Simulation summary

| formula | space group | case | functional | remark | result | observed |
|---|---|---|---|---|---|---|
| CdZnTe2 | R3m | B substituting for Zn, 1 in 7 | PET-OMAD-S (machine-learned potential) | - | substitution energy 2.8 eV | - |
| C2NbTi | R-3m | neutral point defect V_Nb, 28-atom cell, from the pure elements | MACE-MPA-0 (machine-learned potential) | - | E_f 6.0 eV | - |
| Al2NP | R3m | neutral point defect P_Al (3-fold site), 28-atom cell, from the pure elements | DFT (LDA) | - | E_f 3.0 eV | - |
| AsBrCr | P3m1 | point defect Se_Br, 1 in 9 | rev-vdW-DF2 | - | electronic DOS in a window of about ±0.4 eV centered on the Fermi energy 0.566 states/eV per atom; spin polarization near the Fermi level 59.29 %; cell spin magnetic moment 17.38 μB; maximum atom-resolved spin moment 2.560 μB | - |
| CoNi4Si10 | C2/m | - | DFT-PBE | - | a-axis lattice constant 12.72 Å; b-axis lattice constant 3.839 Å; c-axis length 9.366 Å; density 4.807 g/cm3; average nearest-neighbor distance 2.330 Å; conventional-cell β 119.7 deg | - |
| NbPt2Si3 | Pmc2_1 | point defect Ti_Nb, 1 in 4 | SevenNet-l3i5 (machine-learned potential) | - | substitution energy -0.3 eV | - |
| SC16 GaAs | Pa-3 | - | DFT-PBEsol | doubtful: it includes the strain energy of another functional's geometry | formation energy -0.2 eV atom⁻¹ | GaAs (F-43m): formation enthalpy = -71 kJ/mol (298 K) |
| PbMgSeTe | R3m | neutral Se vacancy, 28-atom cell, from the pure elements | PET-OMAD-S (machine-learned potential) | - | E_f 2.6 eV | - |
| 2H-tungsten disulfide | - | - | DFT-PBEsol | - | theoretical bandgap energy 0.9 eV | band gap = 1.35 eV (indirect) |
| HfS2Se2Ti | Pm | two-dimensional crystal, 2 layers | DFT (LDA) | doubtful | work function 5.6 eV | - |
| thallium chloride | Fm-3m | neutral point defect V_Tl, 32-atom cell | DFT (LDA) | doubtful | cell spin magnetic moment 0.000 μB; maximum atom-resolved spin moment 0.000 μB | - |
| monoclinic AlGaO3 | C2/m | (100) facet, 20.9 Å film | revPBE | - | electron affinity (EA) 4.1 eV | - |
| Al4CuPt | I422 | - | SevenNet-0 (machine-learned potential) | - | average volume per atom 16 Å³ per atom | - |
| Ge3N8SiSn2 | R-3m | - | DFT-PBE | - | a-axis lattice constant 6.032 Å; c-axis length 14.71 Å | - |
| CoCu | P-6m2 | (11-20) facet, 7.4 Å film | DFT-PBE | - | total magnetic moment per atom 0.8 μB/atom | - |
| huebnerite manganese tungstate | - | (001) facet, 10.0 Å film | DFT-PBEsol | - | ionisation energy 5.3 eV | - |